DFT results

- lithium nickel titanium oxide Li<sub>3</sub>Ni<sub>7</sub>TiO<sub>11</sub> (Cm, monoclinic): r2SCAN, harmonic highest q = 0 phonon frequency from the analytic part of the r2SCAN dynamical matrix 627 cm^-1, largest imaginary phonon frequency (r2SCAN, given as negative, 0 if none) -364 cm^-1, softest optical mode frequency at the Γ point (r2SCAN, negative for an unstable mode) 69 cm^-1, highest r2SCAN phonon frequency 679 cm^-1, softest cell-doubling zone-boundary phonon in r2SCAN (imaginary frequencies given as negative) -364 cm^-1
- Li<sub>13</sub>Cr<sub>3</sub>Mn<sub>2</sub>Si<sub>10</sub>HF<sub>10</sub> (P4mm, tetragonal): r2SCAN, harmonic highest q = 0 phonon frequency from the analytic part of the r2SCAN dynamical matrix 1127 cm^-1, largest imaginary phonon frequency (r2SCAN, given as negative, 0 if none) -294 cm^-1, softest optical mode frequency at the Γ point (r2SCAN, negative for an unstable mode) 34 cm^-1, highest r2SCAN phonon frequency 1127 cm^-1, softest cell-doubling zone-boundary phonon in r2SCAN (imaginary frequencies given as negative) -294 cm^-1